DFT results

Calculations on gaseous (CF3)2CHOH (name: hexafluoroisopropanol) with ωB97X-D3(BJ) yield a C-O bond length of 1.395 Å, a O-H bond length of 0.965 Å, a C-H bond length of 1.092 Å, a C-C bond length of 1.538 Å and a C-F bond length of 1.338 Å.